Computed values

compound & space group & theory & result \\
\hline
Ti2CuAu & P4mm & r2SCAN & Vzz(Au) -17.1 ×10²¹ V/m²; (Vxx − Vyy)/Vzz at the Au site 0.00 \\
IrBe2 & Cmcm & r2SCAN & Vzz(Ir) 14.4 ×10²¹ V/m²; (Vxx − Vyy)/Vzz at the Ir site 0.93; absolute value of eQV_zz/h at the iridium nucleus 284 MHz; highest pure quadrupole resonance frequency of iridium 161 MHz \\
Hf2ZrAuN & P4/mmm & r2SCAN & Vzz(Hf) -33.9 ×10²¹ V/m²; (Vxx − Vyy)/Vzz at the Hf site 0.05; absolute value of eQV_zz/h at the hafnium nucleus 2762 MHz; highest pure quadrupole resonance frequency of hafnium 592 MHz \\
Y2CoIrAl4 & Amm2 & r2SCAN & Vzz(Ir) 7.04 ×10²¹ V/m²; (Vxx − Vyy)/Vzz at the Ir site 0.17 \\
BaPt2Si4 & I4/mmm & r2SCAN & Vzz(Pt) 5.65 ×10²¹ V/m²; (Vxx − Vyy)/Vzz at the Pt site 0.00 \\
YPt2CuSi2 & P-3m1 & r2SCAN & Vzz(Pt) 11.7 ×10²¹ V/m²; (Vxx − Vyy)/Vzz at the Pt site 0.00 \\
Y4IrAl & F-43m & r2SCAN & Vzz(Ir) 28.0 ×10²¹ V/m²; (Vxx − Vyy)/Vzz at the Ir site 0.00; absolute value of eQV_zz/h at the iridium nucleus 552 MHz; highest pure quadrupole resonance frequency of iridium 276 MHz \\
Y2IrP & Amm2 & r2SCAN & Vzz(Ir) 29.1 ×10²¹ V/m²; (Vxx − Vyy)/Vzz at the Ir site 0.14; absolute value of eQV_zz/h at the iridium nucleus 574 MHz; highest pure quadrupole resonance frequency of iridium 288 MHz \\
CoIrSe6 & P-1 & r2SCAN & Vzz(Ir) 8.50 ×10²¹ V/m²; (Vxx − Vyy)/Vzz at the Ir site 0.72; absolute value of eQV_zz/h at the iridium nucleus 168 MHz; highest pure quadrupole resonance frequency of iridium 90.8 MHz \\
Hf6Fe5Ir & Cmmm & r2SCAN & Vzz(Ir) -7.24 ×10²¹ V/m²; (Vxx − Vyy)/Vzz at the Ir site 0.25; absolute value of eQV_zz/h at the iridium nucleus 143 MHz; highest pure quadrupole resonance frequency of iridium 72.2 MHz \\
MnNi5Pt2 & Pbam & r2SCAN & Vzz(Pt) -1.29 ×10²¹ V/m²; (Vxx − Vyy)/Vzz at the Pt site 0.76 \\
ScPtZn11 & C2/m & r2SCAN & Vzz(Pt) -2.83 ×10²¹ V/m²; (Vxx − Vyy)/Vzz at the Pt site 0.06 \\
Sr5In3 & P6_3/mcm & r2SCAN & Vzz(In) -18.6 ×10²¹ V/m²; (Vxx − Vyy)/Vzz at the In site 0.46; absolute value of eQV_zz/h at the indium nucleus 348 MHz; highest pure quadrupole resonance frequency of indium 56.9 MHz \\
CaAuGa2 & Cmcm & r2SCAN & Vzz(Au) -8.34 ×10²¹ V/m²; (Vxx − Vyy)/Vzz at the Au site 0.43 \\
SrScHfPt2 & I-4m2 & r2SCAN & Vzz(Hf) 18.1 ×10²¹ V/m²; absolute value of eQV_zz/h at the hafnium nucleus 1475 MHz; highest pure quadrupole resonance frequency of hafnium 316 MHz \\
PdPtCuIn & I-4m2 & r2SCAN & Vzz(Pt) 14.0 ×10²¹ V/m²; (Vxx − Vyy)/Vzz at the Pt site 0.00 \\